First-principles data

- Hf4Co7Ge6 (Im-3m), In substituting for Hf, 1 in 8: hybrid DFT (HSE06) ΔE_sub 2.37 eV